| formula | symmetry | system | theory | remark | result |
|---|---|---|---|---|---|
| Ti4AlSb2 | I4/mcm | interstitial O | DFT (r2SCAN) | - | binding energy of one added O atom 3.17 eV; volume that one added O atom takes up 0.2 Å³; change of the cell's net moment with one O atom added -5.14 μB |
| SrCa₂Be₂ZnSi₃(010) | #63 | - | DFT (LDA) | - | surface energy 1.17 J/m2 |
| HgScIO₆ | #163 | - | hybrid DFT (HSE06) | - | computed band gap 2.61 eV |
| HgIr₂Se₄ | #227 | - | r2SCAN, harmonic | - | lowest optical phonon at Γ (negative if imaginary) by r2SCAN 56 cm⁻¹; highest phonon at Γ without the LO shift by r2SCAN 255 cm⁻¹; lowest phonon among the waves that double the cell (negative if imaginary) by r2SCAN 39 cm⁻¹; most imaginary phonon (negative, or 0 if there is none) by r2SCAN 0 cm⁻¹; top of the phonon spectrum by r2SCAN 256 cm⁻¹; mean phonon frequency by r2SCAN 163 cm⁻¹ |
| Rb₅NaAl₃O₃(BO₃)₃ | #174 | - | hybrid DFT (HSE06) | - | computed least direct gap 4.37 eV |
| Mo₃Te₃S | #148 | - | DFT (r2SCAN) | - | formation energy -0.41 eV/atom |
| SrCu6HgIn6O14 | R-3 | (12-32) surface | DFT (r2SCAN) | - | ionization energy 4.76 eV |
| Fe₄Ge(BO₃)₄(SO₄)₂ | #147 | - | r2SCAN+U+rVV10 | - | volume 9.9 Å³/atom |
| Ag₂MnTeO₆ | #163 | - | r2SCAN+U | - | bulk modulus 116 GPa |
| Au₃Ti₆N₄(0001) | #156 | - | DFT (r2SCAN) | on the second side of (0001), O next to Au, H to Au and Ti | energy of H2O's fragments side by side in r2SCAN 0.41 eV |
| Cu3Al4PS6 | R3 | - | hybrid DFT (HSE06) | - | computed least direct gap 3.21 eV |
| TaW₂Pt | #129 | - | revTPSS | - | density 19.34 g/cm³; states at Fermi level 0.51 per eV per atom |